First-principles data

crystal; symmetry; theory; result
Tl2CuScBr6; Fm-3m; r²SCAN; "hole density-of-states effective mass 10.385 m0; splitting between the top two valence bands at the VBM 0.00 eV; electron–hole mass asymmetry (larger mean mass divided by smaller) 1.74; max(⟨me*⟩, ⟨mh*⟩) 2.83 m0"
KRhO2; R-3m; r²SCAN; "hole density-of-states effective mass 21.14 m0; splitting between the top two valence bands at the VBM 1.39 eV; minimum splitting between the top two valence bands near the VBM 0.76 eV; electron–hole mass asymmetry (larger mean mass divided by smaller) 6.35; max(⟨me*⟩, ⟨mh*⟩) 8.02 m0"
Zr2I3Cl; Cm; r²SCAN; "hole density-of-states effective mass 1.90 m0; splitting between the top two valence bands at the VBM 0.38 eV; minimum splitting between the top two valence bands near the VBM 0.22 eV; electron–hole directional contrast 15.1; max(⟨me*⟩, ⟨mh*⟩) 1.28 m0"